Task: estimate the ωB97X-D3(BJ) result for the gas-phase ligand exchange Ta(N(CH3)2)5 + SiH2Cl2 → Ta(N(CH3)2)4Cl + SiH2ClN(CH3)2.
Answer: first reactant's reacting Ta–N bond length 2.02 Å, first-reactant Mayer bond order for the Ta–N bond that undergoes reaction 1.10, Hirshfeld stockholder charge of the first reactant's tantalum atom 0.73 e, Si–Cl bond length (reacting bond, second reactant) 2.04 Å, Mayer bond order of the reacting Si-Cl bond in the second reactant 1.18 and silicon partial charge in reactant 2 (Hirshfeld scheme) 0.35 e

Q: What does ωB97X-D3(BJ) give for the protolytic elimination of HBr from Ta(NH2)3Br2 + NH3 to form Ta(NH2)4Br in the gas phase?
A: The r_Ta–N (new bond in product 1) is 1.96 Å, the Mayer bond order of the first product's new tantalum–nitrogen bond is 1.30, the Hirshfeld charge q(Ta) in the first product is 0.71 e, the H-Br distance (new bond, second product) is 1.42 Å and the MBO(H–Br) for the new bond in the second product is 0.99.

Q: What does ωB97X-D3(BJ) give for the product complex of the gas-phase protolysis Ta((CH3)3CN)(N(CH3)2)3 + (CH3)2NNH2 → Ta(CH3N(CH3)NH)((CH3)3CN)(N(CH3)2)2 + HN(CH3)2 (singlet)?
A: The scissile Ta–N bond distance is 2.35 Å, the Ta–N Mayer BO (bond cleaved in the reaction) is 0.40, the scissile H–N bond distance is 2.29 Å, the H–N Mayer BO (bond cleaved in the reaction) is 0.00, the Ta–N distance (bond formed in the reaction) is 2.11 Å and the Mayer bond order of the new Ta–N bond made by the reaction is 0.92.